Simulation summary

Within CCSD(T)//ωB97X-D3(BJ), the gas-phase ion-pair formation e⁻ + GaH(NMe2) → GaH⁻ + NMe2⁺ (rearranged) + e⁻ (remark: not checked against measurements) is found to have a 0 K thermochemical limit for the reaction of 7.31 eV.
Within DD-r²SCAN, the (H_i + V_Si) complex in 4H-CSi (P63mc) (at a cubic (k) Si lattice site, total spin moment 1 μB in the -2 charge state and 0 μB in the -3 charge state) is found to have a generalised configuration coordinate offset ΔQ between the -2 and -3 charge states of 0.77 amu^½ Å and a maximum atomic displacement between charge states -2 and -3 of 0.07 Å.
Within LAK on r²SCAN geometries, an O atom (bonded to 2 In and 1 Ga at 1.88 to 2.10 Å) in a-InGaZnO (In:Ga:Zn = 3:2:1) (melt-quench model no. 8, without defects) (remark: such values missed their lab check; a learned potential made the glass) is found to have a ¹⁷O QCC (C_Q) of 3.39 MHz.
Within r²SCAN, the Ru_Zn defect in cubic S3SeZn4 (P-43m) (alloy with an ordered atomic arrangement) is found to have a Ru–S nearest-neighbour bond length for charge +2 of 2.26 Å, a Ru displacement from the ideal lattice site, charge state +2 of 0.02 Å, a Ru–S nearest-neighbour bond length for charge +1 of 2.30 Å, a Ru displacement from the ideal lattice site, charge state +1 of 0.14 Å, a Ru–S nearest-neighbour bond length for charge -1 of 2.41 Å and a Ru displacement from the ideal lattice site, charge state -1 of 0.08 Å.
solid Co(C12H12) (C12H12 has SMILES c1c[cH-]c(CCc2ccc[cH-]2)c1) (P-3c1 molecular crystal with 18 formula units in the primitive unit cell) was studied in r²SCAN+rVV10//rev-vdW-DF2 (remark: the same calculation in rev-vdW-DF2 missed its lab check on differences between like compounds), where its static-lattice sublimation energy equals 104.0 kJ mol⁻¹ and its heat of sublimation at 298 K (approximated as static energy − 2RT) equals 99.1 kJ mol⁻¹.
Within r²SCAN ΔSCF on r²SCAN+rVV10 geometries, a Br atom (bonded to H, and to Al of the surface; donating an H bond to F) of intact adsorbed HBr on AlN(0001) with 3/4 ML of F (1 ML = one per top-layer Al atom) (at a coverage of 1.00/nm²) (remark: not checked against measurements; the slab has an unscreened polarization field; at best metastable, as a reacted form is lower; a bond of the surface opens) is found to have a Br 3d5/2 XPS chemical shift referenced to the Br atom bonded to H in the free HBr molecule of -0.52 eV, a Br 3d5/2 BE shift, initial-state part (reference: Br bonded to H in gas-phase HBr) of 1.41 eV and a final-state relaxation contribution to the Br 3d5/2 chemical shift from bromine bonded to hydrogen in the free HBr molecule of -1.93 eV.
Ir(acac)3* → Ir(CH3C(O)CC(CH3)O)(acac)2* + H* on Ir(211) with 5.5 H nm⁻² preadsorbed (1.82 nm² cell, acac: acetylacetonate) was studied in harmonic transition-state theory on rev-vdW-DF2 (remark: this method missed its lab check on clean surfaces' barriers; may be too fast, as any rise to the separated fragments isn't counted), where its log10(kf/s⁻¹) at 200 °C equals 4.9, its log10(kf/s⁻¹) at 300 °C equals 6.4 and its log10(kf/s⁻¹) at 400 °C equals 7.5.
Within HSE06-D3(BJ)//r²SCAN+rVV10, the etch step (*O)3SiF + HF(g) → (*O)2SiF2 + *OH (HF breaking the Si-O back bond) on amorphous SiO2 with 4.1 F per nm² (at the Si that starts bonded to F at 1.56, O at 1.61, O at 1.62 and O at 1.64 Å, whose 1.64 Å bond breaks, 1.45 nm² cell) (remark: not checked against measurements; one patch of a glass that a learned potential made; one site of one small amorphous model; the surface is metastable, as it has a lower form) is found to have an initial-state adsorption energy Ead (negative for binding) of -0.26 eV, a ΔE (separated reactants → product) of -1.19 eV and a net energy change from non-interacting reactants to product at the preferred site among those tested of -1.34 eV.
Within HISS, the (Ti_Hf + Mg_Hf) complex in monoclinic HfO2 (overall spin moment 1 μB when the defect charge is -1, 0 μB when it is -2) (remark: one charge is never the lowest (negative U); the carrier changes its orbital on the way; the host also self-traps holes; such barriers missed their lab check, and real ones can be far lower) is found to have an Eb (Marcus), hole capture, q = -2 of 0.00 eV.
the second transition state in the aqueous cleavage of the Zn-S bond of Zn(OH)(H2O)2-SH (a cluster model of ZnS) by HF (3 further explicit waters, etchant at 1 mol/L, a path on which the metal first binds the new group; at this point: Zn-S breaks) was studied in ωB97M-V/SMD//B3LYP-D4, where its Wiberg bond order (WBO) of the zinc–sulfur bond to the leaving group equals 0.05, its IAO charge on the central Zn atom equals 1.56 e and its net atomic charge of the leaving S from IAO population analysis equals -0.82 e.
The reaction Mg-O + HCl → Mg-Cl + H-O of one molecule with one Mg-O bond in amorphous MgSiO3 (at one 3.71 Å bond picked for a low transition state, with the attacked Mg bonded to 5 O, and the leaving O to 2 Si and 1 Mg at angles of 66°, 116° and 143° to the bond) was studied in r²SCAN+rVV10 (remark: this method missed its lab check on reaction energies; a learned potential made the glass; other bonds change too; the search is unsure in glasses with a metal; the molecule falls apart with no barrier; the attacked bond doesn't fully break; counted from a lower form of the glass), where its reaction free energy (25 °C, 1 bar of each gas) equals -0.31 eV, its reaction free energy (400 °C, 1 bar of each gas) equals 0.29 eV and its reaction free energy (900 °C, 1 bar of each gas) equals 1.06 eV.
the reaction of SiCl(CH3)3 with PH3 to form CH3Si(CH3)2PH2 and HCl in the gas phase was studied in r²SCAN-D4//ωB97X-D3(BJ) (remark: the same calculation in ωB97M-V missed its lab check on activation energies), where its 298 K enthalpy of the transition structure for elementary step 1 of 2 on the singlet PES relative to infinitely separated reactants equals 126.4 kJ mol⁻¹.
Within HSE06 on r²SCAN+rVV10 geometries, wz-AlN:Be,Sn with 12.5% Be and 12.5% Sn as percentages of all cation sites (cell and ions relaxed to zero stress, single Al36Be6Sn6N48 SQS cell) (remark: this method missed its lab check) is found to have a computed energy band gap (counting any defect levels) of 3.39 eV.
Within rev-vdW-DF2, Pt in place of one Si atom in the top plane of the Si/Ti-terminated Ti5Si3(0001) surface is found to have a vertical offset of Pt above the highest atoms of the clean substrate of 0.04 Å, an off-site relaxation distance of platinum of 0.04 Å, a d_min(Pt–Ti) of 2.53 Å, an AIM atomic charge q_Pt of -1.51 e and a maximum displacement of the host atoms of 0.24 Å.
An ordered substitutional alloy with Sc occupying 1/8 of the Ti sites in NTi (Fm-3m) (neutral Ti7ScN8 cell of symmetry Fm-3m, in tension along [100], other stresses relaxed) was studied in RPBE (remark: not checked against measurements; earlier instabilities weren't tested; the pure host has one before its peak), where its ideal tensile strength σ_ideal at the first Cauchy stress maximum equals 27.5 GPa, its engineering strain corresponding to the ideal tensile strength equals 13.7 % and its solute-induced relative change in the host's ideal strength in tension equals -2.9 %.
Within r²SCAN on HSE06 geometries, the Rh_In defect in bixbyite In2O3 (Ia-3) (charge +2, spin 1, on the In site with 6 O at a mean 2.18 Å, about Ci symmetry, nucleus: In with 6 O at 2.12 to 2.28 Å, 3.35 Å from the atom with the most spin, mean of 2 alike) is found to have a ¹¹⁵In nuclear quadrupole coupling constant of 148 MHz and an atomic spin population (Voronoi partitioning) of -0.001 electrons.
Within DD-r²SCAN, the (F_i + Hf_In) complex in monoclinic GaInO4Zn (P2/m) (ordered-cation cell, In site, coordination number 6 (O), d_avg = 2.19 Å, M = 1 μB (q = +1), M = 0 μB (q = 0), metastable at q = +1) (remark: one vibration describes it poorly; such values missed their lab check) is found to have an effective phonon energy at charge +1, +1/0 configuration coordinate of 17 meV, an electron–phonon coupling strength (Huang–Rhys factor) in charge state 0, from the geometry of charge state +1 of 83, an effective phonon energy at charge 0, +1/0 configuration coordinate of 23 meV and a photoluminescence linewidth at 0 K for recombination of a conduction-band electron with the defect in charge state +1 of 0.49 eV.
Within HSE, a Si vacancy near the interface between SiO2 and relaxed Si0.5Ge0.5(001) (8.9 angstroms inside the Si0.5Ge0.5 from interface 2, at a site with 2 Ge and 2 Si bonds) (remark: one site in one model; one charge is only metastable; this method missed its lab check) is found to have a vertical charge transition level above the Si0.5Ge0.5 VBM (charge +1 → 0) of 0.08 eV, a reorganisation energy released in charge state 0 after vertical charge transition from +1 of 0.13 eV, a vertical charge transition level above the Si0.5Ge0.5 VBM (charge 0 → +1) of -0.17 eV, a reorganisation energy released in charge state +1 after vertical charge transition from 0 of 0.12 eV and a mass-weighted structural difference between the equilibrium geometries in charge states +1 and 0 of 2.3 amu^½ Å.
Within r²SCAN on r²SCAN+rVV10 geometries, a Cl atom (in Cl3Ti; bonded to Ti; accepting an H bond from O; Cl-Ti 2.46 Å) of the adsorbed product of the step O-H* + TiCl4 → O-TiCl3* + HCl on hydroxylated (111) surface of MgO with a bridging OH coverage of 13.1 nm⁻² (at a coverage of 1.09/nm²) (remark: the product may have lower forms) is found to have an initial-state Bader charge of Cl (no core hole) of -0.70 e, a Cl Bader charge (core-hole state, incl. hole charge) of 0.03 e and a core-hole-induced increase in the adsorbate's Bader electron count (overestimates CT) of 0.23.
Within HSE, the (As_Ge + As_Ge) complex in rutile GeO2 (P42/mnm) (charge +1, spin 1/2, about C2v symmetry, nucleus: Ge with 6 O at 1.85 to 1.92 Å, 2.87 Å from the atom with the most spin) (remark: this charge is never the stable one; the isotropic part lacks core polarization) is found to have a smallest-magnitude principal value of the ⁷³Ge hyperfine tensor of -22.2 MHz, an intermediate-magnitude principal value of the ⁷³Ge hyperfine tensor of -22.3 MHz and a principal ⁷³Ge HFCC of greatest magnitude of -22.4 MHz.
Within HSE, a-In-Zn-O (In:Zn = 2:1) containing an O_i defect (site where it relaxes to a peroxide ion in the 0 charge state, one O coordinated to In at 2.11 and 2.23 Å, the other to Zn at 1.97 Å and In at 2.20 Å, Fermi level at the CBM, relative to ½O2) (remark: a learned potential made the glass; not checked against measurements, and a related check on crystals missed; one site in one model; includes a lasting rearrangement of the glass) is found to have a charged-state formation energy (q = -2) of -0.77 eV.
Within rev-vdW-DF2, Si3H8 adsorbed on Si-terminated NbSi2(10-12) precovered with 13.7 Si per nm² (1.53 nm² cell) (remark: this method missed its lab check on clean surfaces; an adsorbed state may be short-lived; it may split as it lands; the layer has a lower arrangement that the search missed; it binds differently on the clean surface) is found to have a weakening of adsorption relative to the clean surface (positive if weaker) of 0.93 eV.
Within RPBE on r²SCAN geometries, Na diffusion via vacancies in trigonal CTa2 (P-3m1) (Ta-site species + V_Ta pair, chemical-potential range cut off by elemental precipitation or spontaneous vacancies, stability against other compounds not imposed) (remark: the same calculation in r2SCAN missed its lab check; diffusion in real samples may be far faster) is found to have an activation energy of diffusion with equilibrium vacancies, Ta-rich of 7.77 eV and an activation energy of diffusion with equilibrium vacancies, C-rich of 6.77 eV.
the reaction SiH3N(CH3)2* → SiH2N(CH3)2* + H* on Si-terminated C54-TiSi2(111) precovered with 3.9 (Cp) per nm² (lateral cell area: 1.82 nm²) was studied in RPBE//rev-vdW-DF2 (remark: the layer has a lower arrangement that the search missed; getting through the layer probably has a higher barrier; it binds differently on the clean surface; the clean surface's cell may differ in width), where its coverage-induced shift of the transition-state energy from its clean-surface value, both relative to the gas phase equals 1.82 eV.
F trapped at a vacancy of Ti in Ti2CN (I41/amd) (F next to 5 Ti and 1 C, host C displaced off the lattice sites) was studied in r²SCAN (remark: rough, from a coarse k-mesh), where its relaxation volume ΔV_rel equals 2.8 Å3.
CHCC adsorbed on (110)-oriented, Al/Ir-terminated IrAl after predeposition of 15.6 Al atoms per nm² (lateral cell area: 1.02 nm²) was studied in RPBE//rev-vdW-DF2 (remark: the same calculation in rev-vdW-DF2 missed its lab check on clean surfaces; the surface itself rearranges), where its energy of formation from CH4(g) and H2(g) equals 5.66 eV and its weakening of adsorption relative to the clean surface (positive if weaker) equals -0.51 eV.
Cleavage along the (10-10) plane of hexagonal SZn (P63mc) (wurtzite phase, interplanar distance 2.20 Å at the cut, each surface terminated by Zn and S) was studied in r²SCAN (remark: on a k-mesh that may miss the band edges), where its computed band gap of the widely separated, unrelaxed cleaved halves equals 1.88 eV.
The Al_Zn defect in cubic MgSe4Zn3 (P-43m) (alloy with an ordered atomic arrangement) was studied in DD-RSH-CAM (remark: this method missed its lab check), where its highest stable charge state equals 1 e and its lowest stable net charge equals 0.00 e.
The recoil ejection of Ru from the surface of Ru(0001), with a full layer of H in fcc hollows (kick along the outward normal to the Ru atom, which has 9 Ru-Ru and 3 Ru-H bonds to the surface and lies 1.04 Å below the highest atom, 1.01 nm² cell at 0 K, one trajectory after a recoil of 8.639 eV) was studied in r²SCAN molecular dynamics, where its height of the Ru atom above its initial position at 13.99 fs equals 0.55 Å, its height of the Ru atom above its initial position at 27.19 fs equals 1.03 Å, its height of the Ru atom above its initial position at 42.59 fs equals 1.55 Å, its height of the Ru atom above its initial position at 57.99 fs equals 2.01 Å, its height of the Ru atom above its initial position at 77.79 fs equals 2.51 Å and its height of the Ru atom above its initial position at 104.19 fs equals 3.03 Å.
Te on Si's site next to Te on Si's site in diamond cubic Si (Fd-3m) (net spin 0 μB at charge +2 and 1 μB at charge +1) was studied in HISS (remark: it has rearranged away from the named sites), where its generalised configuration coordinate offset ΔQ between the +2 and +1 charge states equals 1.06 amu^½ Å and its maximum atomic displacement between charge states +2 and +1 equals 0.08 Å.
Within r²SCAN+rVV10, the reaction Hf-O + HBr → Hf-Br + H-O of one molecule with one Hf-O bond in amorphous Hf2Si2O5N2 (at one 2.24 Å bond picked for a low product, with the attacked Hf bonded to 6 O, and the leaving O to 1 Si and 2 Hf at angles of 98° and 142° to the bond) (remark: this method missed its lab check on reaction energies; a learned potential made the glass; other bonds change too; the search is unsure in glasses with a metal; the molecule splits at another bond first) is found to have a reaction free energy (25 °C, 1 bar of each gas) of -0.67 eV, a reaction free energy (400 °C, 1 bar of each gas) of -0.04 eV and a reaction free energy (900 °C, 1 bar of each gas) of 0.78 eV.
Within r²SCAN ΔSCF, a Ta atom (bonded to 5 N at 1.97 to 2.53 Å; 2.0 Å from the defect's centre; in the electrode's outer plane) at an O vacancy (2.0 Å into the monoclinic HfO2(001) from the electrode's outer plane) in a stack of monoclinic HfO2(001) between TaN(001) electrodes (remark: atoms' shifts narrowly missed their lab check; one small model of the interface; the stack has a lower, rebuilt form; atoms move off their sites) is found to have a ΔBE (Ta 4f, same atom, with defect minus without) of -0.05 eV.